First-principles data

Task: estimate the HSE result for a Lu-for-Sc substitution (15-fold site) in Sc₅Si₃ [P6₃/mcm] (substitution level 1/30).
Answer: substitution energy 0.1 eV

Q: What does r²SCAN give for an Au-for-Pd substitution (next to 8 Pd, 1 Ru and 5 Ti) in Ti₃RuPd₄ [P4/mmm] (substitution level 1/16)?
A: The substitution energy is 0.2 eV.